Computed values

r²SCAN predicts that Ti4Pt4In2BiSb (I-4) (+3% uniaxial strain along [110]) (remark: doubtful) has an average ε∞ of 20.57 and a zero-frequency electronic refractive index (directional average) of 4.536.
LAK gives PRhSe (P213, cubic) (remark: doubtful: it includes the strain energy of another functional's geometry) a formation energy per atom of -0.6 eV/atom.
N12 gives CdHgSeTe (Pm, monoclinic) ([001] axis strained uniaxially by +0.8%) a volume per atom of 32 Å3/atom.
r²SCAN gives K2Mg3GeP4 (C222) a calculated lowest direct bandgap of 1.613 eV.
PBEsol gives AlIn2LaZn (I4mm, tetragonal) a DOS near EF (about ±0.2 eV) of 0.298 states/eV per atom, a G_VRH of 35.03 GPa, a Young's modulus (Voigt–Reuss–Hill average) of 89.66 GPa, an elastic stiffness c11 of 96.42 GPa, an elastic stiffness c12 of 45.32 GPa and an elastic stiffness c13 of 53.50 GPa.
r2SCAN+SOC gives AlGaNbTi (Pmmm, orthorhombic) (ε_biax = -1% in the (100) plane) a calculated band gap of 0.0 eV.
PBEsol predicts that Mg2GaAsN4 (Pmn21) has a volume per atom of 12 Å3/atom.
PET-OMat-S (machine-learned potential) gives Ba2Co3MnSb4 (C222, orthorhombic) an isotropic aggregate VS of 1.898 km s⁻¹ and an elastic-constant Debye temperature TD of 219.1 K.
r²SCAN gives Ag2MgSe4Si (I-4, tetragonal) an effective mass of electrons of 0.17 m₀.
HSE12s+SOC predicts that Ge2PbSnTe6 (P312, trigonal) has a calculated band gap of 0.0 eV.
r²SCAN predicts that F6KTa (R-3, rhombohedral) (in the unit cell of TlTaF6) has a wavenumber of the lowest-lying optical phonon at the Brillouin zone centre (negative if imaginary) of 46.07 cm-1, an average ε∞ of 1.610, a zero-frequency electronic refractive index (directional average) of 1.269 and a birefringence (ne − no) of 0.000.
HSE06 predicts that Ag5Pt (Cmmm, orthorhombic) has a volume per atom of 17 Å3/atom.